Relaxed structures from a DFT study of these cases:
- a 2-atom Al cluster on monolayer MoTe2
- a single Al adatom on monolayer MoTe2
- a 3-atom Al cluster on monolayer MoTe2
- a 4-atom Al cluster on monolayer MoTe2
- a 5-atom Al cluster on monolayer MoTe2
- a 6-atom Al cluster on monolayer MoTe2

They can include metastable forms and reference structures, such as a clean host or a free molecule. Learned potentials proposed many of the starting structures, and made any amorphous part.

A slab (Al5Mo16Te32, net moment 1 μB), relaxed in r2SCAN+rVV10:
53
Lattice="14.1584 0 0 7.0792 12.2615 0 0 0 22.1" pbc="T T F"
Te 1.77 1.017 2.014
Te 5.309 1.018 2.012
Te 8.844 1.025 1.989
Te 12.393 1.021 1.993
Te 3.537 4.053 1.966
Te 7.08 4.081 1.983
Te 10.62 4.095 1.998
Te 14.158 4.081 1.986
Te 5.322 7.169 2.004
Te 8.855 7.159 1.996
Te 12.382 7.16 1.996
Te 15.918 7.169 2.006
Te 7.08 10.222 2.012
Te 10.619 10.217 2.026
Te 14.157 10.221 2.008
Te 17.7 10.227 1.99
Mo 3.545 6.082 3.744
Mo 3.54 0.004 3.811
Mo 7.087 0.001 3.801
Mo 10.614 0.014 3.777
Mo 14.152 0.001 3.806
Mo 5.311 3.076 3.79
Mo 8.845 3.064 3.783
Mo 12.391 3.062 3.785
Mo 15.926 3.075 3.796
Mo 7.102 6.107 3.78
Mo 10.619 6.14 3.797
Mo 14.132 6.11 3.781
Mo 8.839 9.187 3.809
Mo 12.399 9.187 3.81
Mo 15.94 9.233 3.801
Mo 19.454 9.227 3.807
Te 5.292 7.131 5.542
Te 15.955 7.132 5.548
Te 1.765 1.028 5.603
Te 5.318 1.028 5.598
Te 8.854 1.032 5.59
Te 12.378 1.028 5.589
Te 3.542 4.098 5.585
Te 7.086 4.081 5.595
Te 10.617 4.084 5.58
Te 14.151 4.089 5.592
Te 8.845 7.14 5.6
Te 12.391 7.142 5.602
Te 7.076 10.225 5.608
Te 10.619 10.214 5.598
Te 14.162 10.225 5.607
Te 17.694 10.224 5.622
Al 17.545 8.143 7.989
Al 15.829 5.912 8.188
Al 5.406 6.252 8.255
Al 3.712 4.193 8.461
Al 17.605 6.564 9.999

A slab (Al5Mo16Te32, net moment 1 μB), relaxed in r2SCAN+rVV10:
53
Lattice="14.1584 0 0 7.0792 12.2615 0 0 0 22.1" pbc="T T F"
Te 1.773 1.043 1.99
Te 5.308 1.026 2.004
Te 8.847 1.015 2.024
Te 12.383 1.028 2.001
Te 10.625 4.046 1.961
Te 3.537 4.099 2.033
Te 7.069 4.064 1.978
Te 14.164 4.099 2.025
Te 8.852 7.117 1.973
Te 12.424 7.145 1.99
Te 5.286 7.166 2.011
Te 15.929 7.153 2.038
Te 10.636 10.231 2
Te 14.189 10.225 1.991
Te 17.693 10.217 2.021
Te 7.032 10.25 1.952
Mo 10.66 6.067 3.748
Mo 8.777 9.216 3.707
Mo 3.529 0.037 3.798
Mo 14.164 0.015 3.779
Mo 5.321 3.062 3.807
Mo 8.847 3.084 3.792
Mo 12.38 3.066 3.798
Mo 15.923 3.06 3.815
Mo 7.048 6.09 3.765
Mo 14.161 6.133 3.834
Mo 17.698 6.141 3.831
Mo 12.447 9.19 3.78
Mo 15.926 9.207 3.824
Mo 19.473 9.219 3.812
Mo 14.143 12.25 3.808
Mo 17.709 12.256 3.811
Te 8.857 7.122 5.479
Te 10.589 10.181 5.474
Te 1.756 1.019 5.609
Te 5.306 1.025 5.606
Te 8.847 1.031 5.586
Te 12.403 1.021 5.597
Te 3.543 4.08 5.606
Te 7.083 4.091 5.603
Te 10.615 4.085 5.6
Te 14.151 4.078 5.614
Te 5.345 7.165 5.598
Te 12.351 7.163 5.583
Te 15.928 7.162 5.628
Te 7.109 10.238 5.594
Te 14.16 10.225 5.619
Te 17.705 10.225 5.62
Al 9.846 9.39 8.005
Al 9.47 6.591 8.095
Al 7.357 8.116 8.152
Al 7.47 10.698 8.321
Al 11.844 7.642 8.47

A slab (Al5Mo16Te32, net moment 1 μB), relaxed in r2SCAN+rVV10:
53
Lattice="14.1584 0 0 7.0792 12.2615 0 0 0 22.1" pbc="T T F"
Te 1.78 1.004 2.005
Te 8.831 1.017 2.039
Te 12.388 1.022 2.006
Te 3.549 4.059 2.001
Te 7.066 4.074 2.04
Te 10.592 4.071 1.991
Te 14.153 4.054 1.986
Te 5.35 7.164 1.958
Te 8.849 7.152 2.005
Te 12.358 7.164 1.987
Te 15.95 7.165 1.959
Te 7.089 10.224 2.016
Te 10.608 10.236 2.004
Te 14.139 10.241 2.001
Te 17.728 10.248 1.958
Te 5.314 1.024 2.053
Mo 3.603 6.135 3.74
Mo 14.152 6.126 3.729
Mo 15.964 9.249 3.74
Mo 14.164 0.014 3.806
Mo 1.774 3.035 3.796
Mo 5.294 3.067 3.845
Mo 8.853 3.067 3.824
Mo 12.349 3.067 3.792
Mo 7.074 6.147 3.802
Mo 10.599 6.095 3.792
Mo 8.864 9.194 3.805
Mo 12.364 9.216 3.795
Mo 19.453 9.188 3.782
Mo 14.152 12.248 3.845
Mo 17.709 12.249 3.802
Mo 10.609 12.255 3.828
Te 15.957 7.169 5.438
Te 14.154 4.112 5.537
Te 12.408 7.137 5.535
Te 1.76 1.016 5.622
Te 5.301 1.016 5.637
Te 8.863 1.015 5.614
Te 12.386 1.026 5.598
Te 3.501 4.132 5.589
Te 7.081 4.103 5.614
Te 10.613 4.084 5.623
Te 8.851 7.148 5.598
Te 5.31 7.161 5.595
Te 7.07 10.212 5.582
Te 10.609 10.212 5.623
Te 14.178 10.162 5.588
Te 17.705 10.214 5.595
Al 15.758 7.056 8.083
Al 14.311 4.712 8.284
Al 13.002 6.981 8.28
Al 2.774 4.674 8.509
Al 14.286 9.267 8.504

A slab (Al5Mo16Te32, net moment 1 μB), relaxed in r2SCAN+rVV10:
53
Lattice="14.1584 0 0 7.0792 12.2615 0 0 0 22.1" pbc="T T F"
Te 1.767 1.017 1.995
Te 5.311 1.02 1.994
Te 8.846 1.018 2.014
Te 12.386 1.014 2.005
Te 3.542 4.09 1.994
Te 7.079 4.08 1.989
Te 10.615 4.063 1.988
Te 14.166 4.084 1.979
Te 5.302 7.16 1.998
Te 8.831 7.164 2.003
Te 12.41 7.169 1.987
Te 15.932 7.158 2.003
Te 7.071 10.224 2
Te 10.624 10.221 1.993
Te 14.158 10.222 2.015
Te 17.694 10.221 2.023
Mo 10.64 6.122 3.747
Mo 3.542 0.006 3.784
Mo 7.069 0.006 3.807
Mo 10.617 0.008 3.812
Mo 5.308 3.061 3.785
Mo 8.836 3.066 3.804
Mo 12.412 3.069 3.783
Mo 15.926 3.066 3.782
Mo 3.542 6.131 3.795
Mo 7.051 6.106 3.784
Mo 14.166 6.11 3.784
Mo 5.315 9.195 3.808
Mo 8.853 9.232 3.788
Mo 12.382 9.204 3.807
Mo 15.92 9.193 3.81
Mo 7.08 12.26 3.8
Te 1.774 1.028 5.586
Te 5.298 1.029 5.595
Te 8.841 1.024 5.609
Te 12.397 1.032 5.599
Te 3.537 4.082 5.582
Te 7.072 4.093 5.597
Te 10.633 4.107 5.558
Te 14.17 4.079 5.596
Te 5.307 7.145 5.598
Te 8.874 7.138 5.562
Te 12.379 7.129 5.564
Te 15.927 7.139 5.597
Te 7.084 10.223 5.602
Te 10.609 10.22 5.601
Te 14.154 10.224 5.609
Te 17.697 10.217 5.6
Al 8.736 5.579 8.091
Al 10.254 8.026 8.056
Al 11.063 4.226 8.362
Al 12.494 6.474 8.364
Al 10.319 6.331 9.991

A slab (Al5Mo16Te32, net moment 1 μB), relaxed in PBEsol:
53
Lattice="13.9651 0 0 6.9826 12.0942 0 0 0 21.7983" pbc="T T F"
Te 1.747 1.027 1.927
Te 5.236 1.014 1.943
Te 12.215 1.018 1.947
Te 6.973 4.006 1.91
Te 10.48 3.992 1.908
Te 8.73 7.015 1.905
Te 12.252 7.044 1.922
Te 5.208 7.066 1.942
Te 6.944 10.111 1.893
Te 10.504 10.098 1.927
Te 13.994 10.085 1.931
Te 8.728 1.006 1.971
Te 3.485 4.038 1.977
Te 13.967 4.039 1.968
Te 15.707 7.052 1.973
Te 17.452 10.077 1.96
Mo 8.689 9.084 3.646
Mo 0.012 0.013 3.732
Mo 3.479 0.035 3.745
Mo 8.722 3.055 3.747
Mo 6.948 6.004 3.706
Mo 10.507 6 3.698
Mo 12.265 9.057 3.725
Mo 5.254 3.023 3.755
Mo 12.21 3.028 3.755
Mo 15.7 3.01 3.768
Mo 13.961 6.05 3.781
Mo 17.454 6.058 3.776
Mo 5.249 9.087 3.754
Mo 15.708 9.075 3.77
Mo 13.947 12.083 3.757
Mo 17.47 12.088 3.762
Te 8.727 7.042 5.419
Te 10.454 10.045 5.439
Te 8.726 1.019 5.543
Te 7.028 10.084 5.536
Te 1.73 0.995 5.579
Te 5.233 1.014 5.562
Te 12.238 1.002 5.562
Te 3.493 4.023 5.56
Te 6.987 4.046 5.57
Te 10.462 4.047 5.57
Te 13.958 4.025 5.577
Te 5.272 7.065 5.553
Te 12.173 7.066 5.551
Te 15.706 7.061 5.584
Te 13.963 10.079 5.571
Te 17.466 10.079 5.574
Al 9.746 9.137 7.941
Al 9.366 6.305 7.984
Al 7.238 7.88 8.007
Al 7.393 10.479 8.269
Al 11.738 7.393 8.428

A slab (Al5Mo16Te32, net moment 1 μB), relaxed in rev-vdW-DF2:
53
Lattice="14.1524 0 0 7.0762 12.2564 0 0 0 22.0907" pbc="T T F"
Te 7.042 10.243 1.938
Te 1.772 1.041 1.974
Te 5.306 1.026 1.988
Te 8.844 1.017 2.01
Te 12.378 1.03 1.986
Te 10.62 4.049 1.952
Te 3.534 4.093 2.018
Te 7.066 4.062 1.96
Te 14.156 4.094 2.008
Te 8.847 7.114 1.956
Te 12.414 7.14 1.969
Te 15.92 7.149 2.014
Te 5.284 7.159 1.989
Te 10.635 10.23 1.975
Te 14.179 10.221 1.975
Te 17.686 10.214 2
Mo 8.798 9.206 3.707
Mo 0.008 0.014 3.78
Mo 3.529 0.034 3.796
Mo 5.322 3.061 3.807
Mo 8.841 3.088 3.795
Mo 12.374 3.067 3.801
Mo 15.913 3.056 3.816
Mo 7.046 6.087 3.764
Mo 10.649 6.077 3.752
Mo 14.154 6.132 3.827
Mo 17.687 6.14 3.825
Mo 12.428 9.183 3.775
Mo 15.919 9.198 3.818
Mo 19.468 9.209 3.801
Mo 14.135 12.246 3.807
Mo 17.703 12.251 3.809
Te 8.849 7.133 5.494
Te 10.592 10.181 5.501
Te 1.756 1.013 5.628
Te 5.303 1.025 5.622
Te 8.844 1.03 5.601
Te 12.399 1.018 5.615
Te 3.541 4.08 5.619
Te 7.079 4.093 5.623
Te 10.609 4.09 5.619
Te 14.145 4.081 5.63
Te 5.336 7.16 5.607
Te 12.346 7.16 5.598
Te 15.919 7.158 5.64
Te 7.112 10.224 5.594
Te 14.15 10.216 5.627
Te 17.7 10.216 5.628
Al 9.478 6.537 8.136
Al 9.897 9.376 8.075
Al 7.354 8.129 8.214
Al 7.521 10.759 8.367
Al 11.909 7.59 8.572

A slab (Al5Mo16Te32, net moment 1 μB), relaxed in PBEsol:
53
Lattice="13.9651 0 0 6.9826 12.0942 0 0 0 21.7983" pbc="T T F"
Te 1.747 1.004 1.942
Te 5.236 1.008 1.937
Te 12.217 0.998 1.941
Te 3.495 4.034 1.942
Te 6.979 4.023 1.928
Te 10.47 4.004 1.917
Te 13.976 4.022 1.908
Te 5.228 7.06 1.936
Te 8.709 7.068 1.941
Te 12.239 7.074 1.918
Te 15.719 7.061 1.94
Te 6.976 10.083 1.939
Te 10.479 10.085 1.93
Te 8.725 1.002 1.954
Te 13.967 10.084 1.957
Te 17.455 10.079 1.966
Mo 3.499 0.001 3.74
Mo 5.239 3.017 3.74
Mo 8.715 3.029 3.748
Mo 12.245 3.031 3.724
Mo 15.704 3.028 3.736
Mo 3.495 6.05 3.749
Mo 6.953 6.023 3.733
Mo 10.494 6.034 3.684
Mo 13.972 6.02 3.719
Mo 8.736 9.108 3.739
Mo 6.982 12.091 3.749
Mo 6.967 0.01 3.758
Mo 10.474 0.01 3.761
Mo 5.248 9.063 3.757
Mo 12.207 9.081 3.753
Mo 15.702 9.065 3.761
Te 1.748 1.014 5.544
Te 3.488 4.027 5.543
Te 10.491 4.052 5.51
Te 8.751 7.04 5.503
Te 12.211 7.027 5.508
Te 5.226 1.015 5.561
Te 8.722 1.015 5.565
Te 12.228 1.027 5.557
Te 6.984 4.041 5.564
Te 13.965 4.032 5.562
Te 5.237 7.046 5.56
Te 15.697 7.036 5.554
Te 6.988 10.085 5.561
Te 10.467 10.074 5.572
Te 13.958 10.084 5.565
Te 17.459 10.077 5.555
Al 10.24 7.868 7.947
Al 8.736 5.399 7.975
Al 12.489 6.315 8.235
Al 11.075 4.039 8.264
Al 10.307 6.167 9.899

A slab (Al5Mo16Te32, net moment 1 μB), relaxed in rev-vdW-DF2:
53
Lattice="14.1524 0 0 7.0762 12.2564 0 0 0 22.0907" pbc="T T F"
Te 1.766 1.016 1.983
Te 5.308 1.021 1.977
Te 8.843 1.019 1.997
Te 12.382 1.013 1.987
Te 3.541 4.088 1.982
Te 7.075 4.079 1.975
Te 10.609 4.061 1.966
Te 14.159 4.083 1.959
Te 5.302 7.155 1.98
Te 8.829 7.159 1.985
Te 12.403 7.165 1.967
Te 15.925 7.153 1.987
Te 7.068 10.218 1.982
Te 10.62 10.218 1.975
Te 14.153 10.218 1.997
Te 17.69 10.214 2.007
Mo 10.634 6.118 3.741
Mo 3.544 0.006 3.786
Mo 7.063 0.008 3.804
Mo 10.613 0.008 3.809
Mo 5.306 3.057 3.786
Mo 8.833 3.067 3.802
Mo 12.406 3.07 3.779
Mo 15.916 3.067 3.783
Mo 3.543 6.13 3.795
Mo 7.048 6.108 3.786
Mo 14.158 6.104 3.782
Mo 5.317 9.186 3.807
Mo 8.849 9.226 3.786
Mo 12.375 9.201 3.803
Mo 15.914 9.188 3.807
Mo 7.077 12.252 3.8
Te 1.772 1.028 5.6
Te 5.297 1.027 5.614
Te 8.838 1.023 5.621
Te 12.39 1.034 5.612
Te 3.534 4.082 5.598
Te 7.069 4.089 5.612
Te 10.631 4.107 5.571
Te 14.158 4.079 5.616
Te 5.306 7.142 5.617
Te 8.869 7.137 5.569
Te 12.372 7.127 5.572
Te 15.918 7.136 5.61
Te 7.083 10.216 5.618
Te 10.606 10.216 5.615
Te 14.148 10.219 5.62
Te 17.691 10.212 5.612
Al 10.291 8.037 8.13
Al 8.76 5.537 8.167
Al 11.13 4.17 8.414
Al 12.564 6.46 8.399
Al 10.356 6.321 10.075

A slab (Al6Mo16Te32, net moment 2 μB), relaxed in r2SCAN+rVV10:
54
Lattice="14.1584 0 0 7.0792 12.2615 0 0 0 22.1" pbc="T T F"
Te 3.484 4.138 1.944
Te 14.172 10.143 1.945
Te 1.75 1.038 1.986
Te 5.331 1.034 1.976
Te 8.873 1.019 2.001
Te 12.391 1.021 2.022
Te 7.088 4.109 2.002
Te 10.645 4.103 1.996
Te 14.142 4.096 2.025
Te 12.388 7.137 2.026
Te 15.921 7.147 2.016
Te 5.303 7.165 2.006
Te 8.848 7.154 2.022
Te 7.074 10.216 2.022
Te 10.625 10.192 1.987
Te 17.707 10.207 2.005
Mo 5.214 3.145 3.724
Mo 14.18 12.14 3.724
Mo 10.6 12.251 3.735
Mo 8.895 3.092 3.785
Mo 12.379 3.067 3.821
Mo 15.938 3.091 3.801
Mo 10.615 6.121 3.821
Mo 14.157 6.13 3.827
Mo 17.696 6.135 3.804
Mo 7.06 6.162 3.81
Mo 8.849 9.201 3.807
Mo 12.416 9.192 3.805
Mo 15.932 9.192 3.802
Mo 19.457 9.19 3.816
Mo 17.716 12.23 3.81
Mo 7.084 12.259 3.808
Te 5.325 1.031 5.497
Te 8.81 1.014 5.516
Te 7.053 4.057 5.516
Te 1.816 1.032 5.572
Te 12.392 1.012 5.608
Te 3.54 4.101 5.611
Te 10.623 4.09 5.626
Te 14.16 4.082 5.617
Te 5.297 7.156 5.62
Te 8.842 7.161 5.607
Te 12.385 7.155 5.617
Te 15.936 7.158 5.62
Te 7.076 10.216 5.607
Te 14.174 10.212 5.611
Te 17.694 10.205 5.619
Te 10.648 10.254 5.573
Al 3.686 1.591 7.912
Al 12.071 11.594 7.912
Al 7.467 0.752 8.022
Al 6.154 3.023 8.021
Al 3.749 4.134 8.438
Al 14.305 10.376 8.439

A slab (Al6Mo16Te32), relaxed in r2SCAN+rVV10:
54
Lattice="14.1584 0 0 7.0792 12.2615 0 0 0 22.1" pbc="T T F"
Te 1.763 1.047 2.003
Te 5.323 1.031 2.008
Te 8.849 1.022 2.026
Te 12.381 1.025 2.004
Te 3.559 4.097 2
Te 7.071 4.073 2.023
Te 10.617 4.065 2.007
Te 14.143 4.101 1.986
Te 5.306 7.147 1.998
Te 8.844 7.112 1.984
Te 12.398 7.148 1.98
Te 15.933 7.158 2.003
Te 7.049 10.231 1.974
Te 10.648 10.229 1.974
Te 14.17 10.226 2.002
Te 17.693 10.225 2.008
Mo 8.843 9.19 3.712
Mo 3.549 0.019 3.781
Mo 10.627 0.003 3.814
Mo 14.142 0.007 3.794
Mo 5.301 3.057 3.822
Mo 8.845 3.068 3.82
Mo 12.398 3.06 3.803
Mo 15.922 3.12 3.776
Mo 3.542 6.136 3.797
Mo 7.063 6.118 3.81
Mo 10.643 6.117 3.781
Mo 14.154 6.138 3.788
Mo 5.301 9.184 3.793
Mo 12.407 9.177 3.786
Mo 15.928 9.198 3.803
Mo 14.157 12.256 3.814
Te 7.115 10.176 5.542
Te 10.584 10.18 5.504
Te 5.299 1 5.611
Te 8.853 1.02 5.612
Te 12.394 1.021 5.613
Te 1.761 1.072 5.572
Te 3.521 4.099 5.608
Te 7.074 4.089 5.62
Te 10.629 4.095 5.602
Te 14.166 4.099 5.598
Te 12.389 7.144 5.597
Te 5.306 7.154 5.607
Te 8.864 7.162 5.554
Te 15.925 7.154 5.597
Te 14.158 10.205 5.602
Te 17.701 10.212 5.6
Al 1.64 1.788 8.207
Al 7.321 8.96 8.177
Al 10.055 9.592 8.185
Al 10.521 12.147 8.162
Al 9.145 7.031 8.28
Al 7.889 11.424 8.286

A slab (Al6Mo16Te32), relaxed in r2SCAN+rVV10:
54
Lattice="14.1584 0 0 7.0792 12.2615 0 0 0 22.1" pbc="T T F"
Te 1.768 1.02 1.994
Te 5.309 1.019 1.987
Te 8.852 1.02 1.993
Te 12.39 1.026 2.014
Te 3.537 4.089 1.987
Te 7.081 4.088 1.985
Te 10.621 4.085 1.995
Te 14.156 4.084 1.992
Te 5.31 7.157 1.993
Te 8.848 7.155 1.992
Te 12.39 7.153 2.034
Te 15.93 7.157 1.996
Te 7.083 10.216 2.014
Te 10.614 10.217 1.996
Te 14.163 10.218 1.993
Te 17.695 10.217 2.013
Mo 0.007 0.003 3.802
Mo 3.537 0.004 3.783
Mo 7.079 0.002 3.783
Mo 10.613 0.004 3.802
Mo 1.77 3.063 3.783
Mo 5.31 3.066 3.778
Mo 8.844 3.063 3.783
Mo 12.39 3.078 3.803
Mo 3.544 6.129 3.783
Mo 7.077 6.129 3.782
Mo 10.591 6.117 3.795
Mo 14.186 6.11 3.793
Mo 5.309 9.189 3.802
Mo 8.857 9.187 3.802
Mo 12.39 9.23 3.793
Mo 15.918 9.194 3.802
Te 1.778 1.028 5.589
Te 5.308 1.031 5.578
Te 8.839 1.027 5.587
Te 12.389 1.026 5.595
Te 3.546 4.081 5.578
Te 7.072 4.084 5.578
Te 10.612 4.09 5.592
Te 14.166 4.088 5.597
Te 5.311 7.142 5.587
Te 8.846 7.144 5.595
Te 15.93 7.146 5.592
Te 12.39 7.152 5.623
Te 7.083 10.216 5.595
Te 10.623 10.221 5.593
Te 14.154 10.225 5.595
Te 17.694 10.217 5.595
Al 12.323 5.446 8.018
Al 13.925 7.954 8.008
Al 10.95 8.08 8.012
Al 13.731 6.313 9.974
Al 11.005 6.444 9.987
Al 12.473 8.746 9.966

A slab (Al6Mo16Te32), relaxed in r2SCAN+rVV10:
54
Lattice="14.1584 0 0 7.0792 12.2615 0 0 0 22.1" pbc="T T F"
Te 1.766 1.023 1.984
Te 5.313 1.025 1.984
Te 8.852 1.019 1.985
Te 12.385 1.019 2.008
Te 3.538 4.092 1.993
Te 7.08 4.092 2.008
Te 10.618 4.087 2.031
Te 14.161 4.09 1.985
Te 15.927 7.149 2.013
Te 5.315 7.153 2.013
Te 8.845 7.153 1.985
Te 12.393 7.15 2.008
Te 7.076 10.214 1.994
Te 10.62 10.213 1.984
Te 14.164 10.216 1.993
Te 17.694 10.222 2.013
Mo 3.54 0 3.774
Mo 7.082 0.004 3.781
Mo 10.6 0.009 3.805
Mo 8.833 3.035 3.795
Mo 5.295 3.058 3.784
Mo 12.423 3.066 3.794
Mo 15.925 3.066 3.781
Mo 3.543 6.125 3.802
Mo 7.097 6.143 3.805
Mo 14.16 6.11 3.804
Mo 10.6 6.16 3.794
Mo 5.312 9.202 3.802
Mo 8.851 9.192 3.781
Mo 12.39 9.212 3.784
Mo 15.921 9.196 3.803
Mo 7.092 12.253 3.785
Te 1.782 1.02 5.577
Te 5.302 1.013 5.577
Te 8.83 1.017 5.604
Te 12.395 1.026 5.578
Te 3.533 4.077 5.587
Te 7.079 4.08 5.578
Te 10.619 4.087 5.635
Te 14.172 4.072 5.603
Te 15.929 7.147 5.597
Te 5.312 7.155 5.597
Te 8.855 7.171 5.603
Te 12.381 7.156 5.577
Te 7.091 10.216 5.588
Te 10.615 10.229 5.577
Te 14.153 10.23 5.587
Te 17.694 10.22 5.597
Al 11.247 2.508 8.042
Al 8.935 4.338 8.041
Al 11.68 5.424 8.041
Al 9.649 2.837 10.008
Al 12.193 3.876 10.006
Al 10.02 5.563 10.002

A slab (Al6Mo16Te32), relaxed in PBEsol:
54
Lattice="13.9651 0 0 6.9826 12.0942 0 0 0 21.7983" pbc="T T F"
Te 1.742 1.029 1.937
Te 5.255 1.022 1.941
Te 12.21 1.015 1.936
Te 3.512 4.043 1.94
Te 10.472 4.009 1.949
Te 13.947 4.047 1.929
Te 5.229 7.048 1.933
Te 8.723 7.011 1.926
Te 12.231 7.053 1.919
Te 6.949 10.088 1.903
Te 10.509 10.089 1.905
Te 13.978 10.085 1.941
Te 17.449 10.085 1.947
Te 8.729 1.009 1.971
Te 6.973 4.018 1.965
Te 15.713 7.057 1.953
Mo 3.507 0.015 3.722
Mo 13.944 0.003 3.73
Mo 15.704 3.077 3.721
Mo 10.502 6.034 3.73
Mo 13.956 6.053 3.746
Mo 5.229 9.056 3.738
Mo 8.726 9.071 3.654
Mo 12.237 9.053 3.736
Mo 10.489 0.003 3.762
Mo 5.224 3.015 3.773
Mo 8.725 3.029 3.773
Mo 12.23 3.016 3.754
Mo 6.959 6.039 3.757
Mo 3.495 6.051 3.752
Mo 15.711 9.072 3.755
Mo 13.96 12.087 3.763
Te 1.737 1.044 5.499
Te 8.741 7.072 5.499
Te 7.018 10.041 5.487
Te 10.441 10.047 5.464
Te 5.224 0.986 5.573
Te 8.734 1.004 5.566
Te 12.234 1.005 5.576
Te 3.465 4.035 5.574
Te 6.975 4.039 5.578
Te 10.485 4.045 5.564
Te 13.977 4.033 5.565
Te 5.238 7.064 5.577
Te 12.211 7.051 5.567
Te 15.706 7.054 5.558
Te 13.963 10.065 5.562
Te 17.463 10.073 5.557
Al 10.378 11.942 8.025
Al 1.615 1.797 8.115
Al 7.162 8.745 8.072
Al 9.888 9.387 8.143
Al 9.007 6.826 8.204
Al 7.74 11.235 8.174

A slab (Al6Mo16Te32), relaxed in rev-vdW-DF2:
54
Lattice="14.1524 0 0 7.0762 12.2564 0 0 0 22.0907" pbc="T T F"
Te 1.764 1.037 1.987
Te 5.319 1.031 1.986
Te 8.848 1.021 2.009
Te 12.381 1.025 1.985
Te 3.556 4.094 1.979
Te 7.069 4.074 2.001
Te 10.615 4.065 1.99
Te 14.134 4.1 1.973
Te 5.301 7.144 1.975
Te 8.841 7.113 1.974
Te 12.393 7.151 1.966
Te 15.923 7.153 1.989
Te 7.048 10.226 1.96
Te 10.644 10.225 1.959
Te 14.162 10.218 1.985
Te 17.684 10.219 1.991
Mo 8.843 9.193 3.719
Mo 3.55 0.016 3.782
Mo 10.627 0.002 3.81
Mo 14.136 0.005 3.794
Mo 5.298 3.058 3.814
Mo 8.842 3.068 3.815
Mo 12.391 3.057 3.802
Mo 15.916 3.114 3.771
Mo 7.053 6.117 3.803
Mo 10.641 6.114 3.781
Mo 14.146 6.136 3.792
Mo 17.691 6.132 3.794
Mo 5.298 9.176 3.788
Mo 12.4 9.176 3.789
Mo 15.92 9.192 3.802
Mo 14.151 12.25 3.808
Te 10.584 10.184 5.535
Te 5.304 1.007 5.62
Te 8.85 1.019 5.62
Te 12.39 1.021 5.631
Te 1.767 1.065 5.578
Te 3.518 4.093 5.621
Te 7.07 4.088 5.629
Te 10.623 4.093 5.617
Te 14.161 4.092 5.613
Te 12.379 7.144 5.62
Te 15.918 7.149 5.613
Te 5.302 7.151 5.624
Te 8.856 7.159 5.561
Te 7.105 10.175 5.555
Te 14.152 10.204 5.617
Te 17.694 10.208 5.612
Al 7.259 8.893 8.215
Al 10.54 12.09 8.242
Al 1.669 1.813 8.269
Al 9.11 6.931 8.336
Al 10.039 9.514 8.262
Al 7.863 11.384 8.344

A slab (Al6Mo16Te32), relaxed in PBEsol:
54
Lattice="13.9651 0 0 6.9826 12.0942 0 0 0 21.7983" pbc="T T F"
Te 1.742 1.007 1.932
Te 5.237 1.004 1.924
Te 8.731 1.006 1.932
Te 3.488 4.033 1.924
Te 6.986 4.033 1.924
Te 10.476 4.029 1.934
Te 13.963 4.029 1.931
Te 5.237 7.058 1.932
Te 8.728 7.057 1.931
Te 15.712 7.059 1.933
Te 10.47 10.078 1.934
Te 13.969 10.077 1.931
Te 12.22 1.013 1.953
Te 12.219 7.055 1.978
Te 6.987 10.076 1.952
Te 17.452 10.076 1.953
Mo 0.007 0.004 3.749
Mo 3.491 0.004 3.73
Mo 6.982 0.001 3.73
Mo 10.467 0.004 3.749
Mo 1.747 3.024 3.73
Mo 5.237 3.024 3.724
Mo 8.724 3.022 3.731
Mo 3.494 6.045 3.73
Mo 6.982 6.045 3.73
Mo 10.439 6.029 3.746
Mo 13.999 6.027 3.743
Mo 5.237 9.063 3.749
Mo 12.222 9.11 3.744
Mo 12.221 3.038 3.752
Mo 8.74 9.061 3.752
Mo 15.697 9.065 3.753
Te 1.754 1.014 5.543
Te 5.237 1.017 5.534
Te 8.718 1.012 5.543
Te 12.22 1.012 5.55
Te 3.499 4.027 5.534
Te 6.974 4.027 5.534
Te 5.238 7.044 5.543
Te 10.467 4.032 5.557
Te 13.972 4.033 5.559
Te 8.724 7.048 5.56
Te 15.714 7.048 5.556
Te 12.221 7.055 5.564
Te 6.987 10.076 5.551
Te 10.478 10.085 5.556
Te 13.96 10.085 5.56
Te 17.454 10.077 5.55
Al 12.181 5.32 7.932
Al 13.729 7.881 7.946
Al 10.742 7.957 7.936
Al 13.554 6.221 9.916
Al 10.822 6.289 9.901
Al 12.249 8.616 9.925

A slab (Al6Mo16Te32), relaxed in rev-vdW-DF2:
54
Lattice="14.1524 0 0 7.0762 12.2564 0 0 0 22.0907" pbc="T T F"
Te 1.765 1.02 1.976
Te 5.307 1.019 1.968
Te 8.849 1.018 1.976
Te 12.384 1.026 1.997
Te 3.537 4.086 1.968
Te 7.078 4.086 1.968
Te 10.617 4.083 1.979
Te 14.15 4.084 1.977
Te 12.384 7.149 2.016
Te 5.308 7.154 1.976
Te 8.844 7.153 1.976
Te 15.922 7.153 1.979
Te 7.08 10.212 1.996
Te 10.611 10.213 1.979
Te 14.155 10.213 1.976
Te 17.687 10.212 1.997
Mo 0.006 0.003 3.8
Mo 3.538 0.007 3.78
Mo 7.075 0.003 3.781
Mo 10.609 0.004 3.8
Mo 1.772 3.063 3.78
Mo 5.307 3.064 3.776
Mo 8.84 3.061 3.781
Mo 12.386 3.076 3.802
Mo 3.543 6.125 3.78
Mo 7.074 6.125 3.78
Mo 10.586 6.114 3.794
Mo 14.179 6.111 3.795
Mo 5.307 9.185 3.8
Mo 8.854 9.184 3.801
Mo 12.386 9.224 3.794
Mo 15.91 9.189 3.801
Te 1.778 1.028 5.601
Te 5.307 1.03 5.593
Te 8.835 1.026 5.601
Te 12.384 1.025 5.609
Te 3.545 4.081 5.593
Te 7.068 4.081 5.593
Te 10.604 4.086 5.606
Te 14.164 4.086 5.61
Te 5.308 7.139 5.601
Te 8.84 7.14 5.61
Te 12.383 7.15 5.633
Te 15.927 7.142 5.606
Te 7.079 10.211 5.609
Te 10.619 10.222 5.606
Te 14.147 10.222 5.61
Te 17.687 10.212 5.609
Al 12.336 5.393 8.073
Al 13.92 7.982 8.085
Al 10.891 8.069 8.061
Al 10.945 6.383 10.026
Al 12.412 8.752 10.046
Al 13.734 6.302 10.053
